DFT results

GFN1-xTB (tight binding) gives As_C (site 4 of 4) in SnSi5C4Ge2 [P3m1, #156] (site fraction 1/12) a density of states within about 0.4 eV of the Fermi energy of 0.131 states/eV per atom.
DFT (PBE) predicts that RuAl2 [P4/mmm] has a density of states within about 0.4 eV of the Fermi energy of 0.370 states/eV per atom.
DFT (PBE) gives a neutral B interstitial in WMoN2 [P3m1] (36-atom cell) a density of states within about 0.4 eV of the Fermi energy of 0.571 states/eV per atom.
DFT (PBEsol) predicts that Zr4CN3 [Pm-3m] has a density of states within about 0.4 eV of the Fermi energy of 0.285 states/eV per atom and a ZrN–ZrC mixing energy (Fm-3m endmembers as reference) of -33.51 meV/atom.
DFT (r2SCAN) predicts that Sb_Si (next to 4 Si) in Si3C [P-4m2, #115] (doped with 3.33% antimony) has a density of states within about 0.4 eV of the Fermi energy of 0.079 states/eV per atom.
RPBE+D3 predicts that neutral Ag_Si in Ag2SrSi2 [I4/mmm, #139] (25-atom simulation cell) has a density of states within about 0.4 eV of the Fermi energy of 0.333 states/eV per atom.
DFT (PBEsol) predicts that Na5Li [P-3m1] has a density of states within about 0.4 eV of the Fermi energy of 0.472 states/eV per atom, a Drude ħω_p (rms average over x, y and z) of 5.798 eV, an ωp (basal plane) of 5.875 eV, a c-axis unscreened plasma energy of 5.643 eV, a bulk resistivity × MFP, directional mean of 14.05 10⁻¹⁶ Ω m² and an in-plane ρλ product of 13.74 10⁻¹⁶ Ω m².
MS2 gives Nb2SrBaO6 [P4/mmm, #123] a density of states within about 0.4 eV of the Fermi energy of 0.247 states/eV per atom.
rev-vdW-DF2 gives Cr substituting for Sn in SnPtSe4 [P-3m1] (1 in 4) a density of states within about 0.4 eV of the Fermi energy of 0.238 states/eV per atom, a near-EF spin polarization of -9.03 %, a net spin magnetic moment per cell of 2.785 μ_B and a maximum site-projected spin moment of 2.693 μ_B.
r2SCAN+rVV10 predicts that neutral Vac_Hf (site 2 of 2) in ordered Hf0.5Ti0.5N [P2/m, #10] (24-atom simulation cell) has a density of states within about 0.4 eV of the Fermi energy of 0.301 states/eV per atom.
DFT (r2SCAN) gives Sn_Al (next to 6 Al and 6 Nb) in AlNbTiC [P-6m2, #187] (site fraction 1/8) a density of states within about 0.4 eV of the Fermi energy of 0.358 states/eV per atom.
DFT (PBEsol) predicts that Zr3CN2 [I4/mmm, #139] has a density of states within about 0.4 eV of the Fermi energy of 0.257 states/eV per atom.